{"compound": "zinc-blende GaAs", "space_group": "F-43m", "system": "O on As's site, neutral, 1 unpaired electron, O relaxed off the site", "method": "HSE06 (partly with r²SCAN force constants) + T-matrix", "remark": "not checked against measurements; leaves out scattering by the defect's spin or reorientation", "lowest resonant phonon-scattering frequency (sharp or broad, from the scattering phase shifts) [THz]": 3.6}